Calculated properties

zinc-blende aluminium arsenide (F-43m, #216), O_As–Hᵢ complex, charge 0 by r2SCAN (remark: such values missed their lab check; one k-point can split like atoms by about 0.3 eV) -> initial-state As 3d binding-energy shift from the perfect crystal (mean over 2 atoms 4.4 Å from the defect's centre) -0.06 eV